First-principles data

A (11-20) slab of rhombohedral Al2Ga2InSb5 (space group R3m, #160) (4.4 Å thick film) was studied in PBEsol, where its ionization energy equals 4.95 eV. Within PBE+D3(BJ), a (100) slab of orthorhombic In2SeS (space group Pmn2_1, #31) (8.2 Å thick film) is found to have an ionization energy of 5.70 eV. A (010) slab of orthorhombic ZnMg5O6 (space group Cmmm, #65) (12.7 Å thick film) was studied in PBE+D3(BJ) (remark: doubtful: it includes the strain energy of another functional's geometry), where its surface energy equals 1.35 J/m2. A (001) slab of monoclinic CoIr (space group C2/m, #12) (8.6 Å thick film) was studied in MACE-MPA-0 (machine-learned potential), where its surface energy equals 2.74 J/m2. The (010) surface of TaNbW2Mo2 (space group Amm2) (6.8 Å film) was studied in PBEsol, where its work function equals 4.82 eV. A sheet of CuInP2Se6 (space group P-31c) (1 layer) was studied in PBE+D3, where its electron affinity equals 4.38 eV. Within SCAN, a neutral Mg vacancy in Mg4AlNbO8 (space group I-4) (28-atom cell, from the pure elements) (remark: doubtful: it includes the strain energy of another functional's geometry) is found to have a defect formation energy of 8.25 eV. Within PBE+D3, a (010) slab of orthorhombic Si2As2O (space group Cmc2_1, #36) (12.6 Å thick film) (remark: doubtful: it includes the strain energy of another functional's geometry) is found to have a surface energy of 0.76 J/m2. The (010) surface of Mg2ZnO3 (space group Immm) (8.6 Å film) was studied in r2SCAN, where its surface energy equals 1.01 J/m2. cubic Ba4Te3Se (space group Pm-3m, #221) was studied in MACE-MPA-0+D3(BJ) (machine-learned potential), where its highest zone-centre vibration of the computed cell equals 110.0 cm⁻¹ and its energy of mixing from BaTe and BaSe in the Fm-3m structure equals 26.12 meV/atom. A (100) slab of orthorhombic Sn3Se2Te (space group Immm, #71) (4.4 Å thick film) was studied in PBEsol, where its theoretical band gap equals 0.81 eV. Within PBEsol, a (010) slab of orthorhombic InS (5.3 Å thick film) is found to have a surface energy of 0.62 J/m2. A 2D form of WS2 was studied in HSEsol, where its ionization energy equals 6.13 eV. Within PBE, a (111) slab of L12 InLa3 (14.7 Å thick film) is found to have a work function of 3.03 eV. monoclinic Bi4Sb4S6Te3Se3 (space group Pm, #6) was studied in PBE+D3, where its theoretical band gap equals 0.23 eV. Zn2Cd6S3Se5 (space group Cm) was studied in LDA, where its energy of formation equals -0.59 eV/atom. orthorhombic Mo2AsP (space group Pmc2_1, #26) was studied in PET-OMat-S (machine-learned potential), where its lowest optical phonon at the zone centre (negative if imaginary) equals 130.5 cm⁻¹. Within LDA, a (11-20) slab of rhombohedral Al2GaIn2P5 (space group R3m, #160) (6.0 Å thick film) (remark: doubtful: it includes the strain energy of another functional's geometry) is found to have a surface energy of 0.94 J/m2. A Te_As center in tetragonal In3P2As (space group I-4m2, #119) (1 out of 5) was studied in PBEsol, where its lattice constant a equals 4.237 Å, its lattice constant c equals 18.04 Å, its mean distance from the doped site to its 4 nearest neighbours equals 2.860 Å and its change in volume per atom equals 2.593 %. Within PET-OMAD-S (machine-learned potential), a (11-20) slab of rhombohedral Sn2SeTe (space group R-3m, #166) (8.7 Å thick film) is found to have a surface energy of 0.30 J/m2. Within r2SCAN+rVV10, the (110) surface of BeNi (space group Pm-3m) (3.7 Å film) is found to have a surface energy of 2.83 J/m2. Within PET-OMat-S (machine-learned potential), trigonal GaInSb2 (space group P3m1, #156) is found to have a bulk modulus of 39 GPa. Within PBEsol, tetragonal SnSiO4 (space group I4_1md, #109) (remark: doubtful) is found to have an elastic constant C44 of 96.51 GPa. Within PBE, a (111) slab of L12 FeNi3 (space group Pm-3m, #221) (10.2 Å thick film) is found to have a net moment of 1.23 μB/atom.